Q: What does r²SCAN give for Ta5RuRh4 [P4/mmm]?
A: The states at the Fermi level per eV per atom of its element (Ta 5d) is 0.97, the states at the Fermi level per eV per atom of its element (Ru 4d) is 0.78 and the states at the Fermi level per eV per atom of its element (Rh 4d) is 0.41.

Q: What does r²SCAN give for Al2Rh2Co2MnTi [P-4m2, no. 115]?
A: The states at the Fermi level per eV per atom of its element (Ti 3d) is 0.20, the states at the Fermi level per eV per atom of its element (Mn 3d) is 0.12, the states at the Fermi level per eV per atom of its element (Co 3d) is 0.17, the states at the Fermi level per eV per atom of its element (Rh 4d) is 0.14 and the states at the Fermi level per eV per atom of its element (Al 3p) is 0.14.

Q: What does r²SCAN give for vanadium silicide (V3Si) [I-42m, no. 121]?
A: The states at the Fermi level per eV per atom of its element (V 3d) is 0.62 and the states at the Fermi level per eV per atom of its element (Si 3p) is 0.055.

Task: estimate the r²SCAN result for Au4ZnGa intermetallic [Cmc2_1, no. 36].
Answer: states at the Fermi level per eV per atom of its element (Au 5d) 0.064, states at the Fermi level per eV per atom of its element (Zn 3d) 0.006, states at the Fermi level per eV per atom of its element (Ga 4s) 0.076 and states at the Fermi level per eV per atom of its element (Ga 4p) 0.35